First-principles data

Within DFT (PBEsol), LaEr2NC2 (space group P-3m1) is found to have a ρ_calc of 8.983 g/cm³, an average nearest-neighbor distance ⟨dNN⟩ of 2.474 Å, a lattice constant a of 3.522 Å, a unit cell dimension c of 8.801 Å and a ⟨dNN⟩ (Er site, 6-fold coordination) of 2.440 Å.
Within PBEsol+DMFT, FeRuPt2 (space group P4/mmm) is found to have a maximum long-time d-shell magnetic moment in the paramagnetic phase of 2.439 μ_B and a largest unscreened (instantaneous) d-shell local moment of 2.732 μ_B.
Within hybrid DFT (HSE06), In2SnO5 (space group Cmcm) (remark: doubtful) is found to have a harmonic mean of the directional hole effective masses of 1.061 m_e.
Within DFT (r2SCAN), BeZn3S2Se2 (space group Cmm2) (under biaxial strain of +0.5% in the (001) plane) is found to have a V/N of 19.8 A^3/atom.